Simulation summary

Calculations on MnLi₅Cl₈ in Cmmm with r2SCAN+U yield a splitting between the top valence band and the next same-spin band of 0.49 eV.
With DFT-r2SCAN, we obtain for TcAgNaCl₆ in P3̄1c a splitting between the top valence band and the next same-spin band of 0.00 eV.
Calculations on CrLaTe₃ in Pnma with r2SCAN+rVV10 yield a splitting between the top valence band and the next same-spin band of 0.00 eV.
With r2SCAN+U, we obtain for MnSrF₄ in Cmcm a splitting between the top valence band and the next same-spin band of 0.00 eV.
With r2SCAN+rVV10, we obtain for CoIn2Te4 in I-42m a splitting between the top valence band and the next same-spin band of 0.06 eV.
Calculations on TaCrO₄ in C2/m with r2SCAN+U yield a splitting between the top valence band and the next same-spin band of 0.27 eV.
Calculations on C₂₂H₁₂N₆NiS₄ in P1̄ with r2SCAN+rVV10 yield a splitting between the top valence band and the next same-spin band of 0.26 eV.
With DFT-r2SCAN, we obtain for Pb₂OsO₆H in Cm a splitting between the top valence band and the next same-spin band of 1.08 eV.